Simulation summary

- TaTl2FrO4 (space group I-42m, No. 121): PET-MAD-S 1.6 (machine-learned potential) (remark: without LO-TO splitting) highest phonon wavenumber at q = 0 (without LO–TO splitting) 829 1/cm
- Na2YScTe4 (space group P2/m): DFT (PBEsol) m_h* (harmonic average over directions) 0.286 mₑ, Voigt–Reuss–Hill shear modulus 20.19 GPa, Hill-averaged Young's modulus 50.48 GPa, highest Γ-point phonon frequency of the simulation cell 224.3 1/cm, Poisson's ratio (Hill) 0.250, polycrystalline longitudinal sound velocity 3.526 km s⁻¹